{"compound": "amorphous 5:1:6 indium-gallium-zinc oxide", "system": "Zn atom (bonded to 4 O; 3.74 Å from the defect) at an O vacancy (charge 0; the missing O was bonded to 1 In, 1 Ga and 1 Zn; nearest metals Ga at 1.5 Å, Zn at 1.7 Å, In at 2.4 Å, Zn at 3.2 Å and In at 3.7 Å)", "method": "LAK on r2SCAN geometries", "remark": "such values missed their lab check; a learned potential made the glass", "quadrupole coupling C_Q of ⁶⁷Zn [MHz]": 17.1}
{"compound": "amorphous 3:1:2 indium-gallium-zinc oxide", "system": "Zn atom (bonded to 5 O at 1.98 to 2.42 Å), pristine, quenched model 5", "method": "HSE06 on r2SCAN geometries", "remark": "such values missed their lab check; a learned potential made the glass; the sign means little, as η is near 1", "quadrupole coupling C_Q of ⁶⁷Zn [MHz]": -8.2}